r2SCAN meta-GGA run on Pt3Sc2Mg2 (R-3m), +3% biaxial strain in the (0001) plane finished: calculated band gap = 0.00 eV